Simulation summary

Crystal & Case & Method & Remark & Result \\
\hline
CuInP$_{2}$S$_{6}$-type monolayer of CuAlP$_{2}$S$_{6}$ & polar-start relaxation, P pointing up & GGA-PBEsol & not checked against measurements; another form is lower than the polar one & lattice constant 5.915 Å; thickness between its outer atomic planes 3.22 Å; out-of-plane 2D polarization (positive upward) 5.29 pC/m; electrostatic potential step (vacuum above minus below) 0.597 V \\
1L Al$_{2}$Se$_{2}$Te (α-In$_{2}$Se$_{3}$ prototype, bottom→top Se-Al-Te-Al-Se) & relaxed from a polar start, tetrahedral metal below and octahedral metal above & LDA & not checked against measurements; another form is lower than the polar one & lattice constant 3.800 Å; thickness between its outer atomic planes 6.54 Å; height of the middle anion above the metals' mean 0.388 Å; out-of-plane 2D polarization (positive upward) -13.77 pC/m; electrostatic potential step (vacuum above minus below) -1.555 V \\
bilayer of PtSSe (S-Pt-Se from the bottom) on PtSSe (Se-Pt-S from the bottom) sliding from AcB CaB to AcB AbC stacking & stacking sequence read from the bottom up, capital letters denote anions & r2SCAN+rVV10 & not checked against measurements & lattice constant (fixed at the lone layer's) 3.607 Å; magnitude of the electrostatic potential step across a lone PtSSe layer on this lattice 0.737 V; change in the electrostatic potential step (vacuum above minus below) 193.0 mV; switchable 2D polarization (half the magnitude of the change in the vertical dipole per area) 0.854 pC/m; interlayer binding energy 20.67 meV/Å²; sliding barrier 26.31 meV per unit cell \\
3-layer stack of α-In2Se3-type In2S3 (fourfold side up) in AcBbA BaCcB CbAaC stacking & stacking sequence read from the bottom up, capital letters denote anions & LDA & not checked against measurements & lattice constant (fixed at the lone layer's) 3.824 Å \\
a bilayer of GaSe-type GaInTe2 (Te-Ga-In-Te from the bottom) sliding from AbbA BccB to AbbA CaaC stacking & sites lettered from the bottom, anions in capitals & LDA & not checked against measurements & lattice constant (fixed at the lone layer's) 4.118 Å; change in the electrostatic potential step (vacuum above minus below) 114.4 mV; switchable 2D polarization (half the magnitude of the change in the vertical dipole per area) 0.507 pC/m; sliding barrier (out of AbbA BccB stacking) 29.11 meV per unit cell; sliding barrier per area (out of AbbA BccB stacking) 1.982 meV/Å²; sliding barrier (out of AbbA CaaC stacking) 21.67 meV per unit cell \\
bilayer of H-WSTe (S-W-Te from the bottom) on H-WSTe (Te-W-S from the bottom) sliding from AbA BaB to AbA CbC stacking & stacking sequence read from the bottom up, capital letters denote anions & r2SCAN+rVV10 & not checked against measurements & lattice constant (fixed at the lone layer's) 3.350 Å; magnitude of the electrostatic potential step across a lone H-WSTe layer on this lattice 1.459 V; interlayer binding energy (in AbA BaB stacking) 21.59 meV/Å²; sliding barrier (out of AbA BaB stacking) 15.40 meV per unit cell; sliding barrier per area (out of AbA BaB stacking) 1.584 meV/Å²; sliding barrier (out of AbA CbC stacking) 14.29 meV per unit cell \\
an antiparallel bilayer of GaSe-type GaTe sliding from AbbA BaaB to AbbA CbbC stacking & sites lettered from the bottom, anions in capitals & optB86b-vdW & not checked against measurements & lattice constant (fixed at the lone layer's) 4.083 Å \\
bilayer of BiTeBr (Te-Bi-Br from the bottom) on BiTeBr (Br-Bi-Te from the bottom) sliding from AcB CaB to AcB AbC stacking & stacking sequence read from the bottom up, capital letters denote anions & LDA & not checked against measurements & lattice constant (fixed at the lone layer's) 4.211 Å; change in the electrostatic potential step (vacuum above minus below) 112.3 mV; switchable 2D polarization (half the magnitude of the change in the vertical dipole per area) 0.497 pC/m; sliding barrier 31.73 meV per unit cell; sliding barrier per area 2.067 meV/Å²; peak interlayer shear stress 442 MPa \\
PtSSe over PtSe$_{2}$ (S, Pt and Se planes from the bottom up) under AbC AbC-to-AbC BcA sliding & stacking written from the bottom layer up, anion sites capitalized, lattice mismatch fully accommodated by strain & r2SCAN+rVV10 & not checked against measurements & lattice constant 3.646 Å; biaxial strain of the PtSe2 layer -1.12 %; biaxial strain of the PtSSe (S-Pt-Se from the bottom) layer 1.09 %; magnitude of the electrostatic potential step across a lone PtSSe layer on this lattice 0.736 V; change in the electrostatic potential step (vacuum above minus below) 79.1 mV; switchable 2D polarization (half the magnitude of the change in the vertical dipole per area) 0.350 pC/m \\
3-layer stack of α-In2Se3 (fourfold side down) in AbBcA CaAbC BcCaB stacking & stacking sequence read from the bottom up, capital letters denote anions & LDA & not checked against measurements & lattice constant (fixed at the lone layer's) 3.982 Å \\
WSi$_{2}$N$_{4}$ homobilayer, layers parallel, sliding from AbBcBbA BcCaCcB into AbBcBbA CaAbAaC stacking & out-of-plane pressure of 4 GPa, stacking labeled bottom to top, anions in uppercase & optB86b-vdW & not checked against measurements & lattice constant (fixed at the lone layer's) 2.908 Å; change in the electrostatic potential step (vacuum above minus below) -529.7 mV; switchable 2D polarization (half the magnitude of the change in the vertical dipole per area) 2.345 pC/m; peak interlayer shear stress 1049 MPa; 2D elastic constant C11 of one layer 559.0 N/m; 2D elastic constant C12 of one layer 156.9 N/m \\
5L MoSe$_{2}$ with layer sequence AbA–BcB–CaC–BcB–AbA (bottom to top) & stacking sequence read from the bottom up, capital letters denote anions & rev-vdW-DF2 & not checked against measurements & lattice constant (fixed at the lone layer's) 3.294 Å; electrostatic potential step (vacuum above minus below) 0.0 mV; out-of-plane 2D polarization (positive upward) 0.000 pC/m \\
two MoSSe layers sliding from AbA BcB to AbA CaC stacking, the top one Se-Mo-S and the bottom one S-Mo-Se from below & out-of-plane pressure of 1 GPa, stacking labeled bottom to top, anions in uppercase & rev-vdW-DF2 & not checked against measurements & lattice constant (fixed at the lone layer's) 3.228 Å; change in the electrostatic potential step (vacuum above minus below) 103.2 mV; switchable 2D polarization (half the magnitude of the change in the vertical dipole per area) 0.457 pC/m; 2D elastic constant C11 of one layer 126.2 N/m; 2D elastic constant C12 of one layer 28.2 N/m \\
an antiparallel bilayer of GaSe-type InS sliding from AbbA BaaB to AbbA CbbC stacking & sites lettered from the bottom, anions in capitals & r2SCAN+rVV10 & - & lattice constant (fixed at the lone layer's) 3.856 Å \\
CuInP$_{2}$S$_{6}$-type monolayer of CuGaP$_{2}$Se$_{6}$ & polar-start relaxation, P pointing up & r2SCAN+rVV10 & another form is lower than the polar one & lattice constant 6.317 Å \\
monolayer α-In$_{2}$Se$_{3}$-type AlInS$_{3}$ whose planes run S, Al, S, In, S from the bottom & relaxed from a polar start, tetrahedral metal below and octahedral metal above & r²SCAN & not checked against measurements; another form is lower than the polar one & lattice constant 3.754 Å; thickness between its outer atomic planes 6.02 Å; height of the middle anion above the metals' mean 0.237 Å; out-of-plane 2D polarization (positive upward) -17.36 pC/m; electrostatic potential step (vacuum above minus below) -1.960 V \\
a bilayer of GaSe-type Ga2SSe (S-Ga-Ga-Se from the bottom) on H-MoTe2 sliding from AbA BaaB to AbA CbbC stacking & sites lettered from the bottom, anions in capitals, strained to a common lattice & LDA & not checked against measurements & lattice constant 3.539 Å; change in the electrostatic potential step (vacuum above minus below) 2.1 mV; switchable 2D polarization (half the magnitude of the change in the vertical dipole per area) 0.009 pC/m; sliding barrier (out of AbA BaaB stacking) 24.91 meV per unit cell; sliding barrier per area (out of AbA BaaB stacking) 2.296 meV/Å²; sliding barrier (out of AbA CbbC stacking) 8.37 meV per unit cell \\
CuInP$_{2}$S$_{6}$-type monolayer of CuSbP$_{2}$Se$_{6}$ & polar-start relaxation, P pointing up & LDA & not checked against measurements; another form is lower than the polar one & lattice constant 6.388 Å; thickness between its outer atomic planes 3.45 Å; out-of-plane 2D polarization (positive upward) 3.22 pC/m; electrostatic potential step (vacuum above minus below) 0.363 V \\
Ga$_{2}$Te$_{3}$ bilayer of the α-In$_{2}$Se$_{3}$ type, fourfold side down over fourfold side up, going from AcBbA BcCaB to AcBbA CaAbC stacking by sliding & stacking sequence read from the bottom up, capital letters denote anions & optB86b-vdW & not checked against measurements; a layer's own planes slip at some shifts, so it may keep its form only by symmetry & lattice constant (fixed at the lone layer's) 4.109 Å \\
AbbA–CaaC–AbbA–BaaB-stacked 4L GaSe & stacking sequence read from the bottom up, capital letters denote anions & r2SCAN+rVV10 & - & lattice constant (fixed at the lone layer's) 3.751 Å \\
6L MoS$_{2}$ with layer sequence AbA–BcB–AbA–CaC–BcB–CaC (bottom to top) & stacking sequence read from the bottom up, capital letters denote anions & LDA & not checked against measurements & lattice constant (fixed at the lone layer's) 3.120 Å; electrostatic potential step (vacuum above minus below) 81.0 mV; out-of-plane 2D polarization (positive upward) 0.717 pC/m \\
bilayer of GaSe-type GaInS2 (S-Ga-In-S from the bottom) on ZrS2 sliding from AbC AccA to AbC BaaB stacking & stacking written from the bottom layer up, anion sites capitalized, lattice mismatch fully accommodated by strain & optB86b-vdW & not checked against measurements & lattice constant 3.688 Å; change in the electrostatic potential step (vacuum above minus below) -49.3 mV; switchable 2D polarization (half the magnitude of the change in the vertical dipole per area) 0.218 pC/m; peak interlayer shear stress (out of AbC AccA stacking) 346 MPa \\